Calculated properties

Formula & Symmetry & Case & Theory & ΔE_f [eV] \\
\hline
Hf4TiN4 & I4/m & neutral Ti vacancy, Ti-rich & r²SCAN & 2.3 \\
M-YTaO4 & C2/c & neutral O vacancy, site 8f at 0.24 0.47 0.21, O-rich & r²SCAN & 6.4 \\
ordered CsI0.25Cl0.75 & Cmmm, #65 & neutral I-site vacancy, I-rich growth conditions & r²SCAN+rVV10 & 3.6 \\
ScAg4 & I4/m, #87 & neutral Ag-site vacancy, Ag-rich growth conditions & r²SCAN & 1.2 \\
TiSn9O20 & C2/m, #12 & neutral Sn-site vacancy, Wyckoff position 4i (0.2, 0, 0.2), Sn-rich limit & r²SCAN & 11.5 \\
Zr3Te & I-4, #82 & neutral Zr-site vacancy, 8g position, fractional coordinates 0.02, 0.14, 0.23, Zr-rich chemical potential & r²SCAN & 1.2 \\
Ga4SnO8 & C2/m & neutral O vacancy, site 4i at 0.1 0 0.68, O-rich & r²SCAN & 4.4 \\
La2ZnRhO6 & P21/c, #14 & neutral Zn-site vacancy, Zn-rich growth conditions & r²SCAN & 3.6 \\
Zr3Al2O & P4132 & neutral Al vacancy, Al-rich & r²SCAN & 3.4 \\
Sr2Ru7O18 & P-1 & neutral O vacancy, site 2i at 0.32 0.52 0.48, O-rich & r²SCAN & 2.9 \\
A15 Zr3Au & Pm-3n & neutral Zr vacancy, Zr-rich & r²SCAN & 2.3 \\
Ti5Si3 & P63/mcm & neutral Si vacancy, Si-rich & r²SCAN & 4.0 \\
η-MgZn2 & P63/mmc, #194 & neutral Mg-site vacancy, Mg-rich growth conditions & r²SCAN & 1.1 \\
zero-dimensional perovskite tetracesium lead hexabromide & R-3c, #167 & neutral Pb-site vacancy, Pb-rich growth conditions & r²SCAN+rVV10 & 5.0 \\
1T-vanadium disulfide & - & neutral S-site vacancy, S-rich growth conditions & r²SCAN+rVV10 & 0.8 \\
Li2TaNbO6 & R3 & neutral Li vacancy, site 3a at 0 0 0, Li-rich & r²SCAN & 5.6 \\